Simulation summary

At the HSE06 ΔSCF on r2SCAN geometries level, the H–O complex (H_i–O_P) in zinc-blende InP in No. 216 (charge +2, atom: O with 1 H at 0.98 Å and 2 In at 2.29 Å, part of the defect) (remark: such values missed their lab check; one k-point can split like atoms by about 0.3 eV) shows an O 1s BE shift referenced to the oxygen-on-phosphorus defect with charge +1 of 1.44 eV.
According to rev-vdW-DF2, CH2CHCHCCHCH on the (111) surface of copper (remark: this method missed its lab check) has a formation energy (reference species: CH4(g), H2(g)) of 7.59 eV.
According to PBE0-D3(BJ) on r2SCAN+rVV10 geometries, the reaction Si-O + H2O → Si-OH + H-O of one molecule with one Si-O bond in a-Hf2Si2O5N2 (single site chosen for low TS energy: bond length 1.64 Å, attacked Si bound to 3 O and 1 N, leaving O bound to 1 Si and 2 Hf at 90° and 138° to the reacting bond) (remark: not checked against measurements; a learned potential made the glass; other bonds change too; the search is unsure in glasses with a metal) has an energy of the molecular precursor state relative to the gas-phase molecule plus the empty glass of -0.81 eV.
According to DFT (PBEsol), rutile TiO2 with 1 Mg for Ti and 1 interstitial Mg in 8 formula units (lowest arrangement found, stress-free, space group P1, the ideal rutile cell's axes a ≤ b) (remark: not checked against measurements; undoped rutile TiO2 comes out much too soft; includes local shifts around the defects) has a mean Ti polar displacement ⟨ua⟩ of 0.064 Å, a mean Ti polar displacement along the b axis of 0.066 Å, a site-averaged Ti polar displacement δc of 0.021 Å and an ionic polarisation using formal charges of 9.9 μC/cm2.
At the scalar-relativistic CCSD(T) level, an isolated pair of neutral Ne and Ca atoms (lowest electronic state found, relative to the separate atoms) (remark: not checked against measurements) shows an interatomic potential energy U(r) at r = 0.9 Å of 71.77 eV, an interatomic potential energy U(r) at r = 1 Å of 49.87 eV, an interatomic potential energy U(r) at r = 1.1 Å of 34.89 eV, an interatomic potential energy U(r) at r = 1.2 Å of 24.00 eV, an interatomic potential energy U(r) at r = 1.3 Å of 16.19 eV and an interatomic potential energy U(r) at r = 1.4 Å of 10.76 eV.
At the hybrid DFT (HSE06) level, Ge in an interstitial position (Ge_i) in diamond cubic Si in No. 227 (total magnetic moment 0 μB for q = +2 and 1 μB for q = +1) (remark: one charge is never the lowest (negative U); such energies were too low in their lab check) shows a Franck-Condon photoionization energy for electron release from charge +1 of 0.56 eV and a vertical emission energy for radiative capture of a hole by the defect in charge state +1 of 0.58 eV.
At the r2SCAN+rVV10//rev-vdW-DF2 level, a (110)-oriented surface of cubic Mo3Si in No. 223 (outer planes as cut: Si2/Mo2/Mo2/Mo2 at depths of 0.0/0.9/1.7/2.6 Å) (remark: not checked against measurements) shows a vacuum work function of 4.7 eV.
At the transition-state theory on ωB97M-V//r2SCAN+rVV10 level, Mo(CO)6 adsorbed on a full inhibitor layer of benzotriazole (bound by benzotriazole + NH2* → C6H4N3* + NH3; 3.4 per nm²) on a-Si3N4 surface bearing 4.3 NH2 groups and 4.3 NH groups per nm² (1.16 nm² surface unit cell) (remark: not checked against measurements; one patch of a glass that a learned potential made; the slab has a lower form; with estimated vibrations) shows an Arrhenius desorption activation energy of the intact molecule at 250 °C of 0.59 eV, a log10(k_des/s⁻¹) for molecular desorption at 150 °C of 9.4, a log10(k_des/s⁻¹) for molecular desorption at 250 °C of 10.8 and a log10(k_des/s⁻¹) for molecular desorption at 350 °C of 11.7.
According to ωB97M-V//PBE0-D3(BJ), the gas-phase reaction FeCp2 + H2O → FeCp(OH) + CpH (remark: not checked against measurements; unsure, as CCSD(T) disagrees; spin-contaminated; the products need a change of spin; the barrier from the reactants' complex may be much higher) has a single-step enthalpy barrier at 298 K from separated reactants of 194.8 kJ/mol, a single-step activation free energy from separated reactants at 298 K and 1 bar of 227 kJ/mol, a single-step activation free energy from separated reactants at 500 K and 1 bar of 251 kJ/mol and a single-step activation free energy from separated reactants at 700 K and 1 bar of 274 kJ/mol.
According to B3LYP-D4/C-PCM with 12 explicit outer waters, the [TiO(C3H4O4)(H2O)4]²⁺ complex in water (octahedral, singlet, ligand bound by 1 carboxyl O, protonated at carboxyl O ×2; ligand, in any protonation state: malonate) has an average bond distance between Ti and the carboxyl O of the ligand of 2.509 Å, an average Ti=O bond length of 1.623 Å, an average titanium–water bond length of 2.055 Å, a number of hydrogen bonds accepted from the solute by outer-shell water molecules of 8 and a H-bond count with outer waters (solute as acceptor) of 1.
At the hybrid DFT (HSE06) level, oxygen vacancy point defect in non-crystalline Ga2O3 (180-atom cell, configuration 6) (remark: a learned potential made the glass; not checked against measurements; corrected for the glass's own relaxation) shows a long-range migration barrier from the lowest-energy site, charge state +2 of 1.78 eV.
At the HSE06 on r2SCAN+rVV10 geometries level, Hf0.5Zr0.5O2 in the tetragonal P42/nmc structure with Ni replacing 6.25% of the cations, charge-balanced by vacancies on 3.12% of the O sites (σ = 0, single SQS configuration, Hf15Zr15Ni2O62) (remark: not checked against measurements) shows a theoretical bandgap energy (counting any defect levels) of 4.9 eV.